Calculated properties

- pristine monoclinic HfO2(-111), top Hf atom (originally bonded to 6 O) carrying 2 dmae (the surface has 2 H on its O atoms; dmae = 2-dimethylaminoethoxide), 1.31 nm² cell: r2SCAN+rVV10 (remark: a state may be metastable; crowded by its periodic images) QTAIM charge of the Hf atom 2.75 e, net Bader charge of all ligands -1.27 e, Hf atom outward displacement 0.14 Å, minimum bond length of the Hf atom to the surface 2.11 Å, number of bonds anchoring the hafnium atom to the surface that remain 5
- HCN* dissociation into CH* and N* on the N-terminated ε-TaN(10-11) surface: rev-vdW-DF2 (remark: not checked against measurements) ΔE_rxn (species adsorbed separately) -0.38 eV
- wurtzite Al0.75Sc0.25N with Mg on 8.33% of the cation sites and Zr on 8.33% of the cation sites, stress-free, one quasi-random Al28Sc12Zr4Mg4N48 cell: r2SCAN+rVV10 average Z*_Born(Al) for directions perpendicular to c 2.64 e, average Born effective charge of Al along the c axis 2.77 e, average Z*_Born(Zr) for directions perpendicular to c 3.84 e, average Born effective charge of Zr along the c axis 4.26 e, average Z*_Born(Sc) for directions perpendicular to c 3.01 e, average Born effective charge of Sc along the c axis 3.31 e
- LuCu2 [Imma], r2SCAN structure, axes a < b < c: r2SCAN + spin-orbit coupling ρ₀λ product along a (constant mean free path approximation) 8.30 ×10⁻¹⁶ Ω m², ρ₀λ product along b (constant mean free path approximation) 14.8 ×10⁻¹⁶ Ω m², resistivity–mean free path product for transport along c, constant-λ approximation 15.9 ×10⁻¹⁶ Ω m², constant-mean-free-path ρλ (harmonic mean over the three principal axes) 12.0 ×10⁻¹⁶ Ω m²